Simulation summary

## rhombohedral Al4N3As (R3m)
SCAN results
DOS near EF (about ±0.2 eV): 0.099 states/eV per atom

## cubic LiCu2Al (Fm-3m), constrained to the LiAg2Al lattice
LDA results
DOS near EF (about ±0.2 eV): 0.306 states/eV per atom
Fermi-surface average of vF: 10.59 10⁵ m/s
G_VRH: 26.79 GPa
Young's modulus E in the Hill approximation: 64.05 GPa
elastic modulus C11: 50.04 GPa
elastic modulus C12: 27.57 GPa

## tetragonal HfTa3C4 (P4/mmm), constrained to the HfZr3C4 lattice
BLYP results
DOS near EF (about ±0.2 eV): 0.380 states/eV per atom

## cubic CuNi2Si (Fm-3m), constrained to the LiNi2Si lattice
WC results
DOS near EF (about ±0.2 eV): 0.498 states/eV per atom
Fermi-surface average of vF: 6.194 10⁵ m/s
highest spin moment of any atom: 0.000 μ_B

## CaNi2Si2 (I4/mmm), on the lattice of LaNi2Si2
PBEsol results
DOS near EF (about ±0.2 eV): 0.585 states/eV per atom

## D022 TaAl3 (I4/mmm)
PBEsol results
DOS near EF (about ±0.2 eV): 0.157 states/eV per atom
Fermi-surface average of vF: 3.502 10⁵ m/s
orientationally averaged unscreened plasma frequency: 1.976 eV
Drude plasma frequency for light polarized in the basal plane: 1.937 eV
free-carrier plasma energy in the c direction: 2.051 eV
ρ × λ (directional average): 49.64 10⁻¹⁶ Ω m²

## L12 ScGa3 (Pm-3m), constrained to the ScAl3 lattice
r2SCAN results
DOS near EF (about ±0.2 eV): 0.414 states/eV per atom
orientationally averaged unscreened plasma frequency: 7.152 eV
ρ × λ (directional average): 8.914 10⁻¹⁶ Ω m²

## tetragonal YRh2Ge2 (I4/mmm)
r2SCAN results
DOS near EF (about ±0.2 eV): 0.452 states/eV per atom